DFT results

O₆Si₂Zr (C222, orthorhombic), -1.5% biaxial strain in the (100) plane
functional: HSE06@PBE
calculated band gap: 6.82 eV

Ba₂O₉SrTi₃ (Cmmm, orthorhombic), -1.2% uniaxial strain along [100]
functional: r2SCAN
strain energy: 1.846 meV per atom
uniaxial stress (tension positive): -3.694 GPa